{"formula": "wurtzite ZnSe", "sg": "P63mc", "xc": "TPSS", "calculated band gap [eV]": 1.46, "measured": "band gap = 2.8 eV (wurtzite)"}
{"formula": "Ag2Br3", "sg": "R-3c", "xc": "LAK", "remark": "doubtful: it includes the strain energy of another functional's geometry", "E_form [eV per atom]": -0.58}